crystal	system	theory	remark	reorganisation energy λ for q = 0, starting at the q = -1 equilibrium geometry [eV]	Huang–Rhys factor S for relaxation in charge state 0 from the geometry of charge state -1	effective phonon energy ħΩ in charge state 0, along the 0/-1 configuration coordinate [meV]	reorganisation energy λ for q = -1, starting at the q = 0 equilibrium geometry [eV]	Huang–Rhys factor S for relaxation in charge state -1 from the geometry of charge state 0	effective phonon energy ħΩ in charge state -1, along the 0/-1 configuration coordinate [meV]
Si (elemental silicon)	interstitial Rh, total magnetic moment 1 μB for q = 0 and 0 μB for q = -1	HSE06	such values missed their lab check	0.23	20	12	0.08	8.0	10